Calculations on SiSe2 (P-3m1) with PBE+D3(BJ) yield a total-energy difference E − E_Ibam of 22.72 meV per atom.
With rSCAN, we obtain for cubic BeCl2 (Fm-3m) (remark: doubtful: it includes the strain energy of another functional's geometry) a total-energy difference E − E_Ibam of 1137 meV per atom.
With r²SCAN+D3(BJ), we obtain for cubic SiS2 (Pa-3) (remark: doubtful: it includes the strain energy of another functional's geometry) a total-energy difference E − E_Ibam of 504.6 meV per atom.
With SevenNet-0 (machine-learned potential), we obtain for orthorhombic ZnSiO3 (Ibam) (initial space group C2/c) a total-energy difference E − E_Ibam of -0.010 meV per atom.